Calculated properties

Within r²SCAN, an Os dopant on a Zr site in m-O2Zr (charge -2, atom: Zr with 7 O at 2.03 to 2.45 Å and 1 Os at 2.79 Å, 2.8 Å from the defect) is found to have a Bader charge of Zr (ground state) of 2.54 e and a change in the Bader charge of Zr (from the perfect crystal) of -0.12 e.